First-principles data

Compound, Symmetry, Case, Method, Remark, Formation energy from the elements [eV/atom]
Au8Ag3, C2/m, -, vdW-DF-cx, -, 0.0
Ti4ZrC2Se, P-6m2, -, PET-MAD-S 1.6 (machine-learned potential), -, -0.9
In6Sr2Ge, #164, -, DFT (LDA), -, -0.4
ordered ZnS0.5Se0.5, #8, "Cm configuration, 61% heteroatomic pairs", SCAN, doubtful: it includes the strain energy of another functional's geometry, -0.9
RbNaBa2P2, P-4m2, -, PET-OMat-S (machine-learned potential), -, -0.7
AgScSeS, R3m, -, RPA@r2SCAN, -, -1.3
Ir2Co2NiAl5, C2/m, -, DFT-PBEsol, -, -0.7
AlGa2Ni4Y, #166, -, DFT-PBEsol, -, -0.5
ordered Cd0.2Mg0.4Zn0.4Se0.2Te0.8, #8, -, DFT-PBEsol, -, -0.6
In2Ni3, #164, -, DFT-r2SCAN, -, 0.0
AgAlSe2 (silver aluminium diselenide), #160, -, DFT-r2SCAN, -, -0.6
NbCs2Br4I2, #139, -, DFT-PBEsol, -, -1.4
TiTa2SiC4, #156, -, optB86b-vdW, -, -0.1
VRbSiO4, #33, -, PBE+U, -, -2.7
Co3NiGe3Si, #146, -, DFT-PBEsol, -, -0.4
Y2Ge3Si2, #12, -, DFT (LDA), doubtful: it includes the strain energy of another functional's geometry, -0.5